Calculated properties

Task: estimate the PBEsol result for In2PAs (space group No. 156) (remark: doubtful: the gap is so narrow that the bands may be crossed or inverted).
Answer: calculated band gap Eg 0.06 eV

Q: What does MEAM (force field) give for 4H-Ag (space group P63/mmc) (started as P63/mmc)?
A: The E − E_fcc is 2.32 meV per atom.

Q: What does LDA give for ZnTh2N3 (space group No. 71)?
A: The electronic density of states near the Fermi level (within about 0.4 eV) is 0.222 states/eV per atom.

Q: What does PBE+D3(BJ) give for PbRbCsBrI5 (space group No. 44) (remark: doubtful: it includes the strain energy of another functional's geometry)?
A: The formation energy per atom is -1.16 eV per atom.

Q: What does PBEsol give for AlGaPAs (space group Pmc21) (at 1.5 GPa) (remark: doubtful)?
A: The ε(0) is 12.1.

Q: What does optB88-vdW give for MoWPb2O8 (space group No. 82) (-1.5% biaxial strain parallel to (100)) (remark: doubtful)?
A: The directionally averaged hole effective mass (harmonic mean) is 1.504 m₀.

Q: What does LDA+U give for MgZn2O3 (space group Cmc21) (+1.5% shear strain between [010] and [100])?
A: The effective mass of electrons is 0.27 m₀.

Q: What does TPSS give for anti-Ruddlesden–Popper Ca4As2O (ε = +2% along [001], all other strain components zero)?
A: The effective mass of electrons is 0.27 m₀.

Task: estimate the PBEsol result for NbVO4 (space group No. 65) (external pressure of 8 GPa).
Answer: electronic density of states near the Fermi level (within about 0.2 eV) 0.545 states/eV per atom, spin polarization near the Fermi level 81.50 % and maximum spin magnetic moment on a single atom 1.429 μ_B

Task: estimate the rev-vdW-DF2 result for TaMo2ReS8 (space group P2/m) (at 3 GPa).
Answer: mean atomic volume 16.9 Å3/atom

Q: What does r2SCAN give for tetragonal barium dicarbide?
A: The mean atomic volume is 23.1 Å3/atom.

Task: estimate the PBE+D3(BJ) result for Al2NP (space group P-6m2).
Answer: calculated Eg^dir 0.639 eV

Q: What does LDA give for CoPt2NiAl4 (space group Pm) (on the lattice of CoPt2NiSi4)?
A: The calculated band gap Eg is 0.00 eV.

Task: estimate the r2SCAN+rVV10 result for Ag2CoSb (space group Fm-3m) (remark: not the ground state).
Answer: magnetic moment per atom 0.51 μ_B/atom

Q: What does revPBE give for aluminium orthophosphate (space group No. 82) (-1.2% axial strain in the [110] direction)?
A: The effective mass of electrons is 0.57 m₀.

Q: What does r2SCAN+rVV10 give for MoWSe4 (space group No. 187)?
A: The mean atomic volume is 20.7 Å3/atom.

Task: estimate the r2SCAN result for CaF2-type cobalt disilicide.
Answer: unit-cell parameter a 5.314 Å, ρ_calc 5.096 g/cm^3, average nearest-neighbor distance 2.301 Å, minimum first-shell distance around Si 2.301 Å and maximum first-shell bond length around silicon 2.301 Å
In experiments on CoSi2 (Fm-3m), a = 5.35 Å (C1) and the density is 5 g/cm³ (cubic).

Q: What does PBE+U give for FeLi2As2O7 (space group No. 2)?
A: The unit-cell parameter a is 5.402 Å, the unit-cell edge length b is 7.600 Å and the unit cell dimension c is 8.721 Å.

Task: estimate the LDA result for K2NaScF6 (space group P4/mmm) (+1.6% biaxial strain in the (110) plane, other dimensions held) (remark: doubtful).
Answer: directionally averaged hole effective mass (harmonic mean) 8.890 m₀

Task: estimate the r2SCAN result for VZrCN (space group No. 123) (remark: doubtful).
Answer: mean atomic volume 11.0 Å3/atom

Q: What does PBEsol give for SnSi4Ge5 (space group No. 160) (-1% biaxial strain parallel to (10-10))?
A: The mean atomic volume is 22.3 Å3/atom.

Q: What does PBE give for Zr3AlN (space group Cmcm)?
A: The formation energy per atom is -1.01 eV per atom.

Task: estimate the PBEsol result for RuCoNiSi6 (space group P3m1).
Answer: formation energy per atom -0.47 eV per atom

Task: estimate the PET-MAD-S 1.6 (machine-learned potential) result for GaIn2PSb2 (space group No. 156) (remark: without LO-TO splitting).
Answer: highest phonon wavenumber at q = 0 (without LO–TO splitting) 303 cm-1

Q: What does HSE06@PBE give for alpha-Bi2SeO5 (space group No. 39) (+1.5% axial strain in the [001] direction)?
A: The calculated band gap Eg is 3.89 eV.

Task: estimate the PBE result for PtTiSSe3 (space group No. 156).
Answer: electronic density of states near the Fermi level (within about 0.2 eV) 0.304 states/eV per atom

Task: estimate the PBE+D3(BJ) result for Al2Ga2P3As (space group No. 6) (+1.2% biaxial strain parallel to (100)).
Answer: calculated Eg^dir 1.399 eV

Q: What does r2SCAN give for Ga4NPSb2 (space group No. 160) (external pressure of 1 GPa)?
A: The mean atomic volume is 21.8 Å3/atom.

Task: estimate the AM05 result for Cd6S5Te (space group No. 156).
Answer: mean atomic volume 26.4 Å3/atom

Q: What does PBEsol give for NbTaLi2O6 (space group No. 146) (+1.6% axial strain in the [1-100] direction)?
A: The mean atomic volume is 10.6 Å3/atom.

Task: estimate the PBE+D3(BJ) result for CrMoO6 (space group No. 6).
Answer: G_Hill 9.27 GPa, Young's modulus E in the Hill approximation 24.44 GPa and ν (Hill average) 0.318

Task: estimate the PBE0@PBE result for Mg6S5Se (space group No. 156) (+1% biaxial strain parallel to (10-10)).
Answer: calculated band gap Eg 4.31 eV